CaAsP [Pm] by vdW-DF2 (remark: doubtful: the cells may differ in a second way, such as a distortion that only some of them made, so their differences needn't come from the stated change) → energy of mixing from CaAs2 and CaP2 in the P21/m structure 25.04 meV/atom